EuKAsSe3 (P2_1/c, monoclinic) by r²SCAN+rVV10 (remark: the magnetic order is undecided) => largest site-resolved magnetic moment 6.81 Bohr magnetons, volume magnetization μ0M 0.49 T, lowest energy among non-FM spin configurations, referenced to FM 0.0 meV per magnetic atom